First-principles data

Formula; Space group; Case; Theory; γ_surf [J/m2]
(100)-oriented Mg2SiSnSr surface; I4mm; d_slab = 6.9 Å; LDA; 1.05